Within r2SCAN, Zr2TiInN (space group P4/mmm) is found to have a density of states at the Fermi energy of 0.35 per eV per atom.
Pd3S (space group I-4) was studied in r2SCAN, where its density of states at the Fermi energy equals 0.30 per eV per atom.
SmMn6Sn6 (space group P6/mmm) was studied in r2SCAN, where its density of states at the Fermi energy equals 0.55 per eV per atom.
Within r2SCAN, tetragonal Au1 Ca1 Ga5 (space group P4/mmm) is found to have a density of states at the Fermi energy of 0.36 per eV per atom.
tetragonal Ag3 Pd1 Ti8 (space group P4/mmm) was studied in r2SCAN, where its density of states at the Fermi energy equals 0.54 per eV per atom.
Within r2SCAN, orthorhombic Bi1 Mg6 Zr1 (space group Amm2) is found to have a density of states at the Fermi energy of 0.34 per eV per atom.
Within r2SCAN, Y7Pd2Pt2 (space group Imm2) is found to have a density of states at the Fermi energy of 0.92 per eV per atom.
Ba2NiPdZn6 (space group Fm-3m) was studied in r2SCAN, where its density of states at the Fermi energy equals 0.33 per eV per atom.
La2Rh2Ir5 (space group R-3m) was studied in r2SCAN, where its density of states at the Fermi energy equals 0.83 per eV per atom.
orthorhombic In1 Si1 Y1 (space group Cmcm) was studied in r2SCAN, where its density of states at the Fermi energy equals 0.45 per eV per atom.
orthorhombic Ag2 Se4 Te1 (space group Pbam) was studied in r2SCAN+rVV10, where its density of states at the Fermi energy equals 0.50 per eV per atom.
Within r2SCAN, tetragonal Bi2 Pd9 Zn1 (space group P4/mmm) is found to have a density of states at the Fermi energy of 0.29 per eV per atom.
Ce3Pb5Sn2 (space group Cmmm) was studied in r2SCAN, where its density of states at the Fermi energy equals 0.55 per eV per atom.
Within r2SCAN, cubic Ag1 In1 Ni4 (space group F-43m) is found to have a density of states at the Fermi energy of 0.82 per eV per atom.
tetragonal Al4 Rh1 Ru3 (space group I4/mmm) was studied in r2SCAN, where its density of states at the Fermi energy equals 0.54 per eV per atom.
Within r2SCAN, monoclinic Ge1 Ni2 S3 (space group Cc) is found to have a density of states at the Fermi energy of 0.62 per eV per atom.
Sr2ZnGeN (space group P21/m) was studied in r2SCAN, where its density of states at the Fermi energy equals 0.39 per eV per atom.
Within r2SCAN, orthorhombic Ba2 Pt4 Zn5 (space group Fmmm) is found to have a density of states at the Fermi energy of 0.26 per eV per atom.
Within r2SCAN, orthorhombic Ti5 Zn1 (space group Cmmm) is found to have a density of states at the Fermi energy of 0.62 per eV per atom.
Within r2SCAN, monoclinic C1 S2 Se3 Y6 (space group C2/m) is found to have a density of states at the Fermi energy of 0.33 per eV per atom.
monoclinic N3 Sn3 Y4 Zr2 (space group C2/c) was studied in r2SCAN, where its density of states at the Fermi energy equals 0.30 per eV per atom.
Within r2SCAN, orthorhombic As1 Ge1 Pd2 (space group Pmc21) is found to have a density of states at the Fermi energy of 0.43 per eV per atom.
Ba4In3Ge (space group Pmm2) was studied in r2SCAN, where its density of states at the Fermi energy equals 0.21 per eV per atom.
hexagonal Br1 Cl1 La4 N2 (space group P-6m2) was studied in r2SCAN, where its density of states at the Fermi energy equals 0.21 per eV per atom.